Simulation summary

Calculations on the (110) surface of IrNi3 (space group P4/mmm) (5.5 Å film) with r2SCAN+rVV10 yield a density of states N(E) averaged over approximately EF ± 0.2 eV of 1.396 states/eV per atom, a near-EF spin polarization of -52.24 % and a maximum spin magnetic moment on a single atom of 0.908 μB.
With OFR2, we obtain for an Ag_Cu center in rhombohedral perovskite CuLaO3 (site fraction 1/8) (remark: doubtful: it includes the strain energy of another functional's geometry) a ΔE_sub of 1.87 eV.
Calculations on MnFe4Al3 (space group P4/mmm) with PET-OMat-S (machine-learned potential) yield a polycrystalline shear modulus in the Voigt-Reuss-Hill approximation of 96.49 GPa, a Hill-averaged Young's modulus of 244.4 GPa, a C11 of 248.0 GPa, a C12 of 146.5 GPa, a C13 of 134.7 GPa and a C33 of 242.0 GPa.
Calculations on cubic FrAt (space group Pm-3m) with GGA-PBEsol yield a static dielectric constant of 8.2.
With HSE, we obtain for a neutral Sb-on-Sn antisite in Sr3Sn4Sb (space group I4/mcm) (32-atom cell) a density of states N(E) averaged over approximately EF ± 0.4 eV of 0.386 states/eV per atom.
Calculations on a V_O⁰ center (3-fold site) in monoclinic Zr2BiNaO6 (space group C2/m) (periodic cell with 30 atoms) with GGA-PBEsol yield a theoretical largest spacing between adjacent energy levels near the Fermi level of 1.517 eV and a theoretical HOMO-LUMO energy gap ΔEHL of 1.517 eV.
With r2SCAN+SOC, we obtain for tetragonal SnZr2 (space group I4/mcm) a density of states N(E) averaged over approximately EF ± 0.4 eV of 0.525 states/eV per atom.
Calculations on rhombohedral Al6Pt2W3Nb (space group R3m) with revTPSS (remark: doubtful: it includes the strain energy of another functional's geometry) yield an E_f of -0.40 eV atom⁻¹.